DFT results

A substitutional Sn impurity at the Pb site (Sn_Pb) (site 3 of 4) in Pb4 Se1 Te3 (space group #6) (on 1 of 16 sublattice sites) was studied in MS0 (remark: doubtful: it includes the strain energy of another functional's geometry), where its substitution energy equals 0.32 eV.

Within r2SCAN+rVV10, a substitutional Co impurity at the Au site (Co_Au) in Au1 Ca1 Se1 Te2 Y1 (space group #63) (on 1 of 6 sublattice sites) (remark: doubtful: the run may have ended in a false, metastable or unconverged electronic or spin state) is found to have a substitution energy of 0.35 eV.

A substitutional Sc impurity at the Nb site (Sc_Nb) in Au1 Nb3 (space group #223) (on 1 of 24 sublattice sites) was studied in r2SCAN meta-GGA, where its substitution energy equals -0.52 eV.

A substitutional Cl impurity at the O site (Cl_O) (site 1 of 2) in O6 Ta1 Ti2 (space group #136) (on 1 of 24 sublattice sites) was studied in SevenNet-0 (machine-learned potential), where its substitution energy equals 3.45 eV.

A substitutional Zr impurity at the Ti site (Zr_Ti) (next to 1 Ru) in Ru1 Ta1 Ti4 (space group #12) (on 1 of 24 sublattice sites) was studied in r2SCAN meta-GGA, where its substitution energy equals 0.51 eV.

W substituting for Nb in PdNb2S6 (space group C2/m) (1 in 6) was studied in DFT-LDA (remark: doubtful: it includes the strain energy of another functional's geometry), where its substitution energy equals 1.31 eV.

Within PET-OMat-S (machine-learned potential), Sb substituting for Nb (site 2 of 2) in TaNb2MoS8 (space group P1) (1 in 4) (remark: doubtful: it includes the strain energy of another functional's geometry) is found to have a substitution energy of 4.99 eV.

Within vdW-DF2, a substitutional Mo impurity at the Lu site (Mo_Lu) in M'-type LuTaO4 (on 1 of 4 sublattice sites) (remark: doubtful: it includes the strain energy of another functional's geometry) is found to have a substitution energy of 5.69 eV.

Within HSE06 hybrid DFT, a substitutional Si impurity at the C site (Si_C) in C2 Se1 Sn1 V4 (space group #187) (on 1 of 8 sublattice sites) is found to have a substitution energy of 2.01 eV.

Within BLYP, a substitutional Co impurity at the Ru site (Co_Ru) (next to 7 Ru and 6 Si) in Ru5 Si3 (space group #55) (on 1 of 20 sublattice sites) (remark: doubtful: it includes the strain energy of another functional's geometry) is found to have a substitution energy of -0.29 eV.

Se substituting for S (site 3 of 7) in Hf2Zr2S7Te (space group Pm) (1 in 14) was studied in PET-OMAD-S (machine-learned potential) (remark: doubtful: it includes the strain energy of another functional's geometry), where its substitution energy equals 0.41 eV.

A substitutional P impurity at the S site (P_S) (4-fold site) in La1 Ni1 S3 Sc1 (space group #11) (on 1 of 12 sublattice sites) was studied in GGA-PBEsol, where its substitution energy equals 0.99 eV.